With DFT-r2SCAN, we obtain for an O atom (bonded to 2 Ga and 1 Zn; to 1 In, 2 Ga and 1 Zn without the defect; 1.61 Å from the defect) at interstitial H (charge +1; as a hydroxyl; nearest metals Zn at 2.4 Å, Zn at 2.4 Å, Zn at 2.5 Å, Ga at 2.6 Å and Zn at 2.6 Å) in In-Ga-Zn oxide (amorphous, 1:3:6 metal atomic ratio) (remark: such values missed their lab check; a learned potential made the glass) a ¹⁷O NMR quadrupolar coupling parameter C_Q of 4.53 MHz and a quadrupole asymmetry parameter η of 0.50.
With rev-vdW-DF2, we obtain for the reaction Ru(C2H5)Cp(CO)2* → Ru(C2H5)(CO)2* + (Cp)* on Ru(0001) precovered with 10.1 H per nm² (simulation cell of 1.59 nm² in the surface plane) (remark: this method missed its lab check on clean surfaces' barriers; the barrier may be too high, as the path starts above the reactants' lowest state; the search may have missed a lower arrangement of the layer; DFT didn't follow the whole path; the clean surface's value is doubtful) a coverage-induced shift of the transition-state energy from its clean-surface value, both relative to the gas phase of 1.14 eV.
Calculations on the surface reaction SiH3Cl(ads) → SiH3(ads) + Cl(ads) on Ni/Si-terminated NiSi(111) initially covered with PF3 at 2.6 per nm² (simulation cell of 1.16 nm² in the surface plane) with rev-vdW-DF2 (remark: this method missed its lab check on clean surfaces' barriers; the clean surface was searched harder than the layer) yield a coverage-induced shift of the transition-state energy from its clean-surface value, both relative to the gas phase of 0.09 eV.
Calculations on the ligand-exchange reaction SiH(CH3)2(N(CH3)2) + AlH3 → SiH2(CH3)(N(CH3)2) + AlH2(CH3) in the gas phase with PW6B95-D3(BJ)//ωB97X-D3(BJ) (remark: not checked against measurements) yield a heat of reaction ΔH at 298 K of 1.1 kJ/mol.
With DFT-r2SCAN, we obtain for an O atom (neighbours Ga at 1.84 Å (which has 4 O), Ga at 1.90 Å (5 O), Ga at 1.94 Å (4 O); 1.95 Å from the defect) at an O vacancy with one H 4.0 Å away (charge +1; as H on metal; the missing O was bonded to 3 Ga; the metals nearest to the vacant site are Ga at 1.7 Å, Ga at 2.1 Å, Ga at 2.4 Å, Ga at 3.0 Å and Ga at 3.4 Å) in amorphous Ga-Zn oxide (Ga:Zn = 5:1) (remark: such values missed their lab check; a learned potential made the glass; includes a lasting rearrangement of the glass) a ¹⁷O NMR quadrupolar coupling parameter C_Q of 4.06 MHz and a quadrupole asymmetry parameter η of 0.71.
Calculations on a surface Co atom (bonded to 9 Co, and to Si of the adsorbate; level with the adsorbate-free surface's top heavy atom) beside reacted SiMe3(NHSiMe3) (split into C5H16NSi2 (on Co) and CH3 (on Co)) on adsorbate-free Co (0001) facet (adsorbate coverage of 0.68 per nm²) with PBEsol ΔSCF on r²SCAN+rVV10 geometries (remark: its lab check passed, but had no case like this; other products may be lower; about the mean of a spin-split line) yield a ΔEB(Co 2p3/2) relative to the substrate line of -0.07 eV.
With r²SCAN on r²SCAN+rVV10 geometries, we obtain for one triplet O2 molecule in Sc2O3 in the amorphous state (most favorable site in one cell, center to nearest glass atom 1.09 Å before insertion, shortest contact after insertion 2.15 Å for O–Sc) (remark: not checked against measurements; a learned potential made the glass; bonds of the glass change; the search can miss sites where the gas takes an electron or reacts; the gas is partly an ion, which semilocal DFT favours; some of the gas's spin passes to the glass) a solution energy E_sol (gas-phase reference, negative = bound) of 2.07 eV.
With rev-vdW-DF2, we obtain for migration of the O atom from a deeper site toward the Si-terminated (10-12) surface of NbSi2 (1.0 O atoms/nm², from the lowest-energy site at a depth of 2.15–4.3 Å to the lowest-energy site within 2.15 Å below the surface) (remark: not checked against measurements; a lower route may have been missed; not the effective barrier, as the route passes a lower minimum that would trap the atom) a transition-state energy relative to the initial state, excluding zero-point energy of 0.65 eV.
With DFT-HSE06, we obtain for a Ge dangling bond (backed by two Si and one Ge) with added Cl near the interface of SiO2 on relaxed Si0.25Ge0.75(001) (0.9 Å into the Si0.25Ge0.75 from interface 1) (remark: one site in one model; the site was built around H, so may be tight; a lower structure may be missing; not checked against measurements) a detachment energy of chlorine as a free atom, with the charge state staying at 0 of 3.41 eV, a Cl BE w.r.t. isolated atom (Fermi level at Si0.25Ge0.75 VB maximum, positive = bound) of 3.41 eV, an energy gain on capture of a neutral Cl atom from vacuum (Fermi level at the centre of the Si0.25Ge0.75 gap, positive if exothermic) of 3.21 eV and an energy cost of removing the bound Cl as a free atom with EF at the conduction band edge of Si0.25Ge0.75 of 2.80 eV.
Calculations on Tc_Al in alpha-Al2O3 (charge +2, spin 1, about C1 symmetry, nucleus: O with 1 Tc at 1.87 Å and 3 Al at 1.91 to 2.11 Å, 1.87 Å from the atom with the most spin) with DFT-HSE06 yield a smallest-magnitude principal value of the ¹⁷O hyperfine tensor of 5.38 MHz, an oxygen-17 hyperfine interaction tensor eigenvalue with the middle absolute value of 6.79 MHz, a largest-magnitude principal value of the ¹⁷O hyperfine tensor of -15.9 MHz and an A_iso^core(¹⁷O) of 4.32 MHz.
Calculations on a C atom (in C5MoO5; bonded to O and Mo, and to Pd of the surface; one of 3 alike) of reacted Mo(CO)6 (split into C5MoO5 (on Pd) and CO (on Pd)) on adsorbate-free Pd (111) facet (adsorbate coverage of 0.95 per nm²) with PBEsol ΔSCF on r²SCAN+rVV10 geometries (remark: its lab check passed, but had no case like this; other products may be lower) yield a C 1s binding energy (referenced to the Fermi level, calibrated to one measured line) of 285.43 eV.
With r²SCAN+rVV10 on rev-vdW-DF2 geometries, we obtain for an ordered monolayer of the phosphonic acid C6H2F5O3P (R-PO(OH)2 → RPO3H* + H*, R = pentafluorophenyl, H* on a surface anion) on bare monoclinic WO3(001) (1.84 molecules per nm², 1 per cell) (remark: this kind of calculation missed its lab check; such changes were mostly too negative; protons moved, so the layer isn't quite the equation's product) a change in work function after coating, taken as the vacuum-level step with band bending neglected of -0.78 eV.
With harmonic transition-state theory on r²SCAN+rVV10//rev-vdW-DF2, we obtain for Al(CH3)3Cl_ads + Rh(PF3)2_ads → Rh(CH3)(PF3)2_ads + Al(CH3)2Cl_ads over Rh(100) (remark: the same calculation in rev-vdW-DF2 missed its lab check on barriers; a ligand is bound by another atom than usual; only an estimate, as no saddle converged) a log10 of the forward reaction rate per site in s⁻¹ at unit coverages and 200 °C of 7.4, a log10 of the forward reaction rate per site in s⁻¹ at unit coverages and 300 °C of 8.3 and a log10 of the forward reaction rate per site in s⁻¹ at unit coverages and 400 °C of 9.0.
With HSE06-D3(BJ)//r²SCAN+rVV10, we obtain for the reaction Ga(C2H5)3(g) → Ga(C2H5)2* + C2H5* (dissociative adsorption; Ga(C2H5)2 goes to the P atom and C2H5 to the Ga atom) at two bonded surface atoms (bare Ga and bare P) on bare (110) face of GaP (periodic cell with a 1.25 nm² cross section) (remark: its k-points omit Γ, so the gap may be too wide) a theoretical thin-slab Eg including surface states prior to reaction of 2.34 eV, a slab HOMO energy vs. vacuum before reaction of -6.03 eV, an E_LUMO − E_vac of the slab before reaction of -3.69 eV and a theoretical thin-slab Eg including surface states in the adsorbed-product state of 2.37 eV.
With DD-PBE0 on HSE06 geometries, we obtain for F on C's site next to vanadium (V, which isn't a vacancy) on Si's site in 4H-SiC (P63mc) (4H polytype, charge +3, spin 1/2, on the quasi-cubic site of C and the quasi-cubic site of Si, about C1 symmetry, nucleus: Si with 4 C at 1.86 to 1.90 Å, 3.23 Å from the atom with the most spin) (remark: the isotropic part lacks core polarization) a ²⁹Si isotropic hyperfine coupling constant of -10.4 MHz and a ²⁹Si dipolar hyperfine coupling T (A∥ = a_iso + 2T) of -0.73 MHz.
Calculations on the reaction SiHCl3* → SiCl3* + H* on Si-terminated TaSi2(10-12) precovered with 7.9 CH3O per nm² (1.53 nm² cell) with harmonic transition-state theory on rev-vdW-DF2 (remark: this method missed its lab check on clean surfaces' barriers; the layer has a lower arrangement that the search missed; the surface itself rearranges; counts from the reactant's rearranged layer; the search may have missed a lower arrangement of the layer; may include a further rebuilding of the surface; the barrier may be too low, as DFT didn't follow the whole path; may be too fast, as any rise to the separated fragments isn't counted) yield a log10 γ (reaction probability per gas-phase collision with the surface, no blocking by the layer, 300 °C) of -3.4.
With DFT-r2SCAN, we obtain for the La_Zr–Nb_Zr pair in monoclinic ZrO2 (#14) (charge-state-specific ground-state geometry) (remark: the pair may not be bound; not checked against measurements) a (−/2−) thermodynamic transition level above the valence band edge of 3.89 eV, a rate of change with pressure of ET − EV for the (-1/-2) level of 30 meV/GPa and a shift per unit pressure of the (-1/-2) trap depth measured from the conduction band edge, EC − ET of -29 meV/GPa.
Calculations on the band of the bend of OH bonded to Hf (the higher in wavenumber of 2 such; one mode per cell) at the reacting site after the step O-Hf(NEtMe)(OH)2* + H2O → O-Hf(OH)3* + HNEtMe (earlier: Hf(NEtMe)4 binds at O-H and loses NEtMe as HNEtMe, then H2O replaces the grafted group's NEtMe with OH, releasing HNEtMe (twice)) on α-cristobalite SiO2(101) with 4.9 single silanols per nm² (1.6 nm² cell) with r²SCAN+rVV10 (remark: not checked against measurements; the product may have lower forms; less sure, as it couples to atoms that were held) yield an out-of-plane IR intensity per cell of 16 km/mol.
With DFT-r2SCAN, we obtain for the N_O–H_i pair in rutile GeO2 (charge +1, Cs symmetry, atom: the defect's H, with 1 O as neighbours) a largest wavenumber from the one-atom partial Hessian (rest of the lattice frozen) of 3207 1/cm, an Einstein wavenumber along the intermediate principal axis (all other atoms fixed) of 1259 1/cm and a lowest vibrational wavenumber from the single-atom partial Hessian (all other atoms frozen) of 889 1/cm.
Calculations on In on Hf's site next to Y on Hf's site in monoclinic HfO2 (P21/c) (charge -1, spin 1/2, about C1 symmetry, nucleus: Hf with 7 O at 2.03 to 2.24 Å, 2.13 Å from the atom with the most spin) with DFT-HSE06 (remark: this charge is never the stable one; the isotropic part lacks core polarization) yield a smallest-magnitude principal value of the ¹⁷⁷Hf hyperfine tensor of -16.3 MHz, a ¹⁷⁷Hf HFC principal value Aii (second largest in magnitude) of -16.8 MHz and a ¹⁷⁷Hf HFC principal value Aii (greatest in magnitude) of -17.2 MHz.
With ωB97M-V/SMD//B3LYP-D4 with no outer waters, we obtain for [Co(C3H2O4)2(H2O)2]- in aqueous media (octahedral, singlet, ligand bound by 4 carboxyl O; ligand, in any protonation state: malonate) a highest occupied molecular orbital (HOMO) energy of -10.039 eV, a lowest unoccupied molecular orbital (LUMO) energy (state may be diffuse) of -0.067 eV, a solvation energy ΔE_solv in implicit solvent of -364.7 kJ/mol and an electric dipole moment μ (centre-of-mass origin) of 15.15 D.
Calculations on the aqueous species MgBr(H2O)5⁺ (singlet state, octahedral geometry) with ωB97M-V/SMD//B3LYP-D4 with 12 explicit outer waters yield a total IAO charge on the outer water molecules of 0.35 e.
Calculations on Si on B's site next to a vacancy of N in BN (F-43m) (in its lowest form at each charge) with DFT-r2SCAN (remark: not checked against measurements) yield a (2+/+) thermodynamic transition level above the valence band edge of 1.96 eV, a rate of change with pressure of ET − EV for the (+2/+1) level of -8 meV/GPa and a shift per unit pressure of the (+2/+1) trap depth measured from the conduction band edge, EC − ET of 12 meV/GPa.
With HSE06 + transition-state theory with a kT/h prefactor, we obtain for a Ga dangling bond back-bonded to three As atoms near the HfO2/GaAs(110) interface (1.0 Å into the GaAs from interface 1, the upper (110) face of GaAs against HfO2, total charge +1, reaction: Ga-H + H in a bond of the channel → bare Ga + H2) (remark: one path at one site in one model; the bonds that change differ from those named; not checked against measurements) a log10 of the ZPE-corrected forward rate constant in s⁻¹ at 125 °C of 7.1, a log10 of the ZPE-corrected forward rate constant in s⁻¹ at 400 °C of 9.7, a base-10 logarithm of the reverse rate constant (s⁻¹) including zero-point energy at 125 °C of 4.1 and a base-10 logarithm of the reverse rate constant (s⁻¹) including zero-point energy at 400 °C of 8.0.